Compound	Case	Theory	Remark	Ground-state partial charge on N from Bader analysis [e]	Bader charge of N with the core hole (hole charge included) [e]	Change in adsorbate Bader electron population from the ground state to the core-hole state (overestimates electron transfer)
hydroxylated monoclinic HfO₂ (001) facet with 7.6 μ-OH groups per nm²	N atom (in C11H24N3Zr; bonded to 2 C and Zr) of reacted ZrCp(NMe2)3 (turned into C11H24N3Zr (with H from the slab, on Hf and O)), adsorbed at an areal density of 0.95/nm²	r2SCAN on r2SCAN+rVV10 geometries	other products may be lower	-1.29	-1.20	0.22